interstitial H near the interface of amorphous Al2O3 on amorphous SiO2, 4.3 Å into the amorphous SiO2 from interface 2, bonded to 1 O at charge +1, bonded to 1 Si at charge -1 | HISS (remark: one site in one model; its depth differs with its charge; the same calculation in HSE06 missed its lab check) | thermodynamic transition level ε(+1/-1) relative to the valence band maximum of amorphous Al₂O₃ 4.83 eV